orthorhombic CrSn2Se4 in Pbam was studied in hybrid DFT (HSE06), where its calculated E_gap equals 0.0 eV.